compound, system, functional, remark, quadrupole coupling C_Q of ¹⁷O [MHz]
a-InGaZnO₄ at a low density of 5.24 g/cm³, "O atom (bonded to 2 In, 1 Ga and 1 Zn at 1.90 to 2.35 Å), quenched structure 7, no defects", r2SCAN with semicore states, such values missed their lab check; a learned potential made the glass, 4.90